DFT results

formula & symmetry & case & theory & remark & ¹⁸³W Fermi contact coupling a_iso [MHz] \\
\hline
HfZrO4 & Pc & W on Hf's site next to interstitial H, polar orthorhombic phase, Hf and Zr in alternate (001) planes, charge -2, spin 1/2, about C1 symmetry, nucleus: W with 1 H at 1.71 Å, 6 O at 2.06 to 2.29 Å and 1 Zr at 2.91 Å, part of the defect and with the most spin & DD-PBE0 on HSE06 geometries & transition-metal guests' couplings missed their lab check; much of the isotropic part may be the PAW potential's error; the PAW potential made test molecules' isotropic parts too large; the orbital term is left out, and may be large; the isotropic part lacks core polarization & -152 \\
InGaZnO4 (IGZO) & No. 10 & W incorporated on the Ga sublattice (W_Ga), Ga and Zn ordered in rows, charge +1, spin 1, about Cs symmetry, nucleus: W with 5 O at 1.88 to 2.14 Å, part of the defect and with the most spin & DFT-HSE06 & transition-metal guests' couplings missed their lab check; much of the isotropic part may be the PAW potential's error; the PAW potential made test molecules' isotropic parts too large; the orbital term is left out, and may be large; the isotropic part lacks core polarization; in a test radical the isotropic part was over 25% off the all-electron value & -158 \\